Q: What does RPBE//rev-vdW-DF2 give for (CH₃)₃CN ligand loss, Mo((CH₃)₃CN)2(N(CH₃)₂)2(ads) → Mo((CH₃)₃CN)(N(CH₃)₂)2(ads) + (CH₃)₃CN(ads), on Mo(110) with 24.0 B atoms/nm² preadsorbed (1.75 nm² of surface per periodic cell) (remark: the saddle has no imaginary mode on a rigid slab; the surface itself rearranges; the search may have missed a lower arrangement of the layer; DFT didn't follow the whole path)?
A: The intrinsic activation energy of the surface step, from the adsorbed reactant is 0.93 eV.